DFT results

1. Bi₁₂GeO₂₀ [#197]: DFT-r2SCAN density 9.10 g/cm³, energy above competing phases -19 meV/atom, cohesive energy 4.03 eV/atom; vs lab value: density 9.22 g/cm³